DFT results

| formula | case | functional | remark | change in the ideal tensile strength from the clean boundary's [%] |
|---|---|---|---|---|
| interstitial O at the Σ5 (310)[001] symmetric tilt grain boundary in bcc Mo | one O atom per 0.31 nm² of boundary, pulled along its normal at 0 K with the lateral lattice held, 52-site bicrystal 5.2 Å across at its narrowest with boundaries 13 Å apart | RPBE | not checked against measurements; the boundary with O rearranged before its highest stress | -14.6 |
| Th substituting for Ir at the Σ9 (221)[1-10] symmetric tilt grain boundary in fcc Ir | one Th atom per 0.45 nm² of boundary, pulled along its normal at 0 K with the lateral lattice held, 76-site bicrystal 5.4 Å across at its narrowest with boundaries 13 Å apart | r2SCAN meta-GGA | not checked against measurements; the boundary with Th gave way in part first, so it may depend much on the loading steps | -35.2 |
| interstitial O at the Σ5 (310)[001] symmetric tilt grain boundary in fcc Cu | one O atom per 0.20 nm² of boundary, pulled along its normal at 0 K with the lateral lattice held, 40-site bicrystal 3.6 Å across at its narrowest with boundaries 12 Å apart | RPBE | not checked against measurements | -32.7 |